Simulation summary

| compound | space group | system | functional | remark | result |
|---|---|---|---|---|---|
| Sc₃Rh₅B₂ | P4/mbm, #127 | DFT-r2SCAN optimised crystal structure | LAK + Boltzmann transport with a constant mean free path | the same calculation in r2SCAN missed its lab check; so anisotropic that a polycrystal's value can lie far from the mean | ordinary low-field Hall coefficient R_H for B ∥ a at 295 K (negative for electrons) 7.33 ×10⁻¹⁰ m³/C; ordinary weak-field Hall coefficient at 295 K with the field along the c axis (negative for electron-like carriers) 17.5 ×10⁻¹⁰ m³/C; 295 K ordinary Hall coeff. (low field, avg. over directions, − for electrons, + for holes) 10.7 ×10⁻¹⁰ m³/C |
| Mo(110) with a top layer of composition Mo0.75Au0.25 | - | - | RPBE | the added element's arrangement is assumed | work function φ 4.6 eV |
| tetragonal Hf₀.₅Zr₀.₅O₂:Ge (P42/nmc, Ge at 9.38% of cations) | - | cell and ions relaxed to zero stress, single Zr₁₅Hf₁₄Ge₃O₆₄ SQS cell | hybrid DFT (HSE06) | not checked against measurements; the tetragonal cell is distorted, and is tetragonal only on average | smallest pseudocubic lattice constant 5.049 Å; middle pseudocubic lattice parameter 5.051 Å; pseudocubic long-axis length 5.233 Å |
| loss of one Al atom from Al(O₂CH) to give O₂CH in the gas phase | - | - | CCSD(T)//ωB97X-D3(BJ) | not checked against measurements | bond dissociation energy D_0 5.51 eV |
| bare Pt(111) | - | one impact of a neutral 14.3 eV Xe atom, incident at 45° from the normal, on a line that passes 1.30 Å from Pt at the top and 0.93 Å from Pt at the top, slab at 0 K, depths below the host's highest atom, negative above it | r2SCAN molecular dynamics | one trajectory, not a mean | PE gain (t = 89.9 fs) 5.50 eV; PE gain (t = 131.4 fs) 4.51 eV; PE gain (t = 171.6 fs) 3.72 eV; PE gain (t = 229.9 fs) 4.35 eV; PE gain (t = 268.9 fs) 3.54 eV; PE gain (t = 309.7 fs) 2.70 eV |
| the aqueous cleavage of the Si-N bond of Si(NH2)-NH at a corner of the cage Si4(NH)6, whose other corners bear H (a cluster model of silicon nitride) by HF with H3O⁺ | - | 3 further explicit waters, etchant at 1 mol/L, its parts already together, direct path with no adduct | ωB97M-V/C-PCM//B3LYP-D4 | this method missed its lab check; ωB97M-V's Si-N barriers are far below those from measured etch rates | maximum Gibbs energy rise from the reactants or any minimum to a later transition state at 25 °C 19.5 kJ/mol; base-10 logarithm of the per-bond Eyring rate in s⁻¹ at 25 °C and a pre-associated etchant concentration of 1 mol L⁻¹ 9.4 |
| ζ-diniobium pentoxide | - | Mg at the Nb position (Mg_{Nb}) | DD-RSH-CAM | - | ε(-1/-2) − E_v 1.70 eV; E_c − ε(-1/-2) 3.27 eV; ε(-2/-3) − E_v 2.28 eV; E_c − ε(-2/-3) 2.69 eV |
| adsorbate layer of NH on NiSi₂(111) with Si termination | - | slab area 1.15 × 10⁻¹⁴ cm² per cell | rev-vdW-DF2 | not checked against measurements; the surface itself rearranges; lies above a mixture of thinner and denser layers in rev-vdW-DF2 | average formation energy per adsorbed species at 5.2 per square nanometre, relative to NH₃ and H₂ in the gas phase 0.10 eV; average formation energy per adsorbed species at 7.8 per square nanometre, relative to NH₃ and H₂ in the gas phase 0.07 eV |
| non-crystalline In–Ga–Zn oxide with [In]:[Ga]:[Zn] = 2:1:1 | - | O atom (neighbours Zn at 1.87 Å (which has 4 O), In at 2.16 Å (6 O), In at 2.25 Å (5 O), In at 2.26 Å (5 O); 2.75 Å from the defect) at an O vacancy (charge +2; the missing O was bonded to 3 In and 1 Zn; nearest metals In at 2.2 Å, In at 2.2 Å, In at 2.4 Å, Zn at 2.9 Å and In at 3.6 Å), 1 eV line broadening, absolute energy scale set by the measured peak of ZnO | LAK with a full core hole on r2SCAN geometries | not checked against measurements; a learned potential made the glass; includes a lasting rearrangement of the glass | cross section at the 1st of 4 maxima in the O K-edge NEXAFS spectrum 0.99 Mb; X-ray absorption cross-section σ at the 2nd of 4 O K-edge peaks 0.67 Mb; σ_abs at the 3rd of 4 O K-edge peaks 0.48 Mb; cross section at the 4th of 4 maxima in the O K-edge XANES 0.50 Mb |
| a 2-atom Bi cluster on Cu(111) | - | lowest form found, unreacted with the surface | DFT-PBEsol | the same calculation in r2SCAN+rVV10 missed its lab check | cluster binding energy per atom vs. separated adatoms on the surface (positive = bound) 0.17 eV; binding energy of one atom to the rest of the adsorbed cluster, relative to an isolated adatom (positive if bound) 0.35 eV; cohesive energy per atom of the adsorbed cluster, including its bonding to the surface, vs. free atoms (positive = bound) 3.44 eV |
| regular O atom (as a self-trapping site) near the interface of amorphous HfO2 on amorphous In3GaZn2O8 | - | interface 2, depth 6.2 Å into a-HfO₂, 2 hafnium neighbors | hybrid DFT (HSE06) | one site in one model; this method missed its lab check; includes rebonding | offset ΔQ of the potential energy minima in the configuration coordinate diagram, +2/0 9.7 amu^½ Å |
| free-standing (100) slab of polar orthorhombic (Pca21) ZrO₂ with 4 cation layers | - | polar direction c, at the film's own equilibrium in-plane lattice, areas of the bulk-truncated cell, no surface passivation | HSE06 on r2SCAN+rVV10 geometries | not checked against measurements | E_surf (mean of both faces) 1.7 J/m²; relative energy with the bulk monoclinic (P21/c) phase set to zero 746.1 meV per cation; energy of the parent bulk crystal relative to the bulk monoclinic (P21/c) phase 62.7 meV per cation; magnitude of the vacuum-level step across the film 0.42 eV |